[r²SCAN] MnPdAuZn in I4̄m2: occupation n_3d per Zn atom = 10, band center ε_3d − E_F of occupied Zn states = -7.56 eV
[r²SCAN] Ca2Cu4GeSi in P-3m1: occupation n_3p per Si atom = 3.9, band center ε_3p − E_F of occupied Si states = -3.24 eV
[r²SCAN] Hf₃Ag₅ in P4/mmm: occupation n_5d per Hf atom = 3.1, band center ε_5d − E_F of occupied Hf states = -1.57 eV, occupation n_4d per Ag atom = 9.8, band center ε_4d − E_F of occupied Ag states = -4.99 eV
[r²SCAN] Ti8FeSi2 in Immm: occupation n_3d per Ti atom = 3.0, band center ε_3d − E_F of occupied Ti states = -1.64 eV, occupation n_3d per Fe atom = 6.9, band center ε_3d − E_F of occupied Fe states = -2.26 eV, occupation n_3p per Si atom = 3.3, band center ε_3p − E_F of occupied Si states = -3.41 eV
[r²SCAN] LiAcSiO4 in Pnma: occupation n_6d per Ac atom = 1.0, Ac 6d-band center vs. VBM (occupied states) = -2.47 eV, occupation n_5f per Ac atom = 0.4, Ac 5f-band center vs. VBM (occupied states) = -1.94 eV, occupation n_3p per Si atom = 0.9, Si 3p-band center vs. VBM (occupied states) = -3.47 eV
[r²SCAN] TaPt₆In in P4/mmm: occupation n_5p per In atom = 2.1, band center ε_5p − E_F of occupied In states = -4.95 eV
[r²SCAN] Co2RuGa3 in P4/mmm: occupation n_3d per Co atom = 8.0, band center ε_3d − E_F of occupied Co states = -1.82 eV, occupation n_4d per Ru atom = 7.5, band center ε_4d − E_F of occupied Ru states = -2.23 eV, occupation n_4s per Ga atom = 1.0, band center ε_4s − E_F of occupied Ga states = -7.70 eV
[r2SCAN+U] KTl2UBr6 in R3: occupation n_5f per U atom = 3.2, U 5f-band center vs. VBM (occupied states) = -0.08 eV, occupation n_4p per Br atom = 5.4, Br 4p-band center vs. VBM (occupied states) = -3.25 eV
[r2SCAN+U] SrNi3Rh4O12 in Im-3: occupation n_3d per Ni atom = 8.1, band center ε_3d − E_F of occupied Ni states = -4.16 eV, occupation n_4d per Rh atom = 7.0, band center ε_4d − E_F of occupied Rh states = -3.47 eV, occupation n_2p per O atom = 5.0, band center ε_2p − E_F of occupied O states = -4.27 eV
[r2SCAN+U] Cu₃Ni₂RhO₆ in C2/m: occupation n_3d per Cu atom = 9.6, band center ε_3d − E_F of occupied Cu states = -2.89 eV, occupation n_3d per Ni atom = 8.2, band center ε_3d − E_F of occupied Ni states = -3.19 eV, occupation n_4d per Rh atom = 7.0, band center ε_4d − E_F of occupied Rh states = -3.15 eV
[r²SCAN] Zr₆MnSb₂ in P6̄2m: occupation n_4d per Zr atom = 3.2, band center ε_4d − E_F of occupied Zr states = -1.63 eV, occupation n_3d per Mn atom = 5.7, band center ε_3d − E_F of occupied Mn states = -2.51 eV, occupation n_5s per Sb atom = 1.5, band center ε_5s − E_F of occupied Sb states = -10.21 eV
[r²SCAN] PtAu2Zn in P4mm: occupation n_5d per Pt atom = 9.2, band center ε_5d − E_F of occupied Pt states = -3.05 eV, occupation n_5d per Au atom = 9.8, band center ε_5d − E_F of occupied Au states = -4.52 eV, occupation n_3d per Zn atom = 10, band center ε_3d − E_F of occupied Zn states = -7.57 eV